We ran DFT-r2SCAN on an O atom (bonded to 2 Ga and 1 Zn; 2.99 Å from the defect) at interstitial H (charge +1; as a hydroxyl; nearest metals In at 2.4 Å, In at 2.6 Å, Ga at 2.9 Å, Ga at 3.0 Å and Zn at 3.2 Å) in amorphous InGaZnO4 of low density (5.24 g/cm³) (remark: such values missed their lab check; a learned potential made the glass) and found that its oxygen-17 quadrupolar coupling C_Q is 5.35 MHz and its quadrupolar asymmetry parameter ηQ is 0.62.